## one substitutional sulfur atom on the molybdenum sublattice 4.6 Å below the hexagonal MoSi₂(10-11) surface terminated by silicon, S moves off-site on relaxation
rev-vdW-DF2 results
height of S above the clean surface's top atoms: -3.71 Å
displacement of S from the lattice site: 0.92 Å
distance from S to the nearest Si: 2.28 Å
distance from S to the nearest Mo: 2.54 Å
Bader charge of S: -1.27 e
largest displacement of a host atom: 0.44 Å